Computed values

Within r2SCAN+rVV10, a 4-atom Rh cluster on CH3-terminated Si(111), with one CH3 per top-layer Si atom (lowest total energy among the structures sampled, no cluster-surface reaction) (remark: this method missed its lab check; rests on an intact structure that is metastable against reacting with the surface) is found to have a formation energy per metal atom (reference: bulk metal) of 3.14 eV, a binding energy per atom relative to free atoms (positive = bound) of 2.65 eV and an E_2 + E_2 − E_N (adsorbed clusters, N the total number of atoms) of 1.90 eV. a cluster of 6 Mo atoms on α-cristobalite SiO2(101) terminated by 2.4 OSi(CH3)3 and 2.4 OH groups per square nanometer (lowest total energy among the structures sampled, no cluster-surface reaction) was studied in PBEsol (remark: the same calculation in r2SCAN+rVV10 missed its lab check; may include a change of the surface itself; an atom lies within the surface; rests on an intact structure that is metastable against reacting with the surface), where its formation energy per metal atom (reference: bulk metal) equals 2.98 eV, its binding energy per atom relative to free atoms (positive = bound) equals 4.14 eV, its E_4 + E_2 − E_N (adsorbed clusters, N the total number of atoms) equals 5.39 eV and its E_3 + E_3 − E_N (adsorbed clusters, N the total number of atoms) equals 7.34 eV.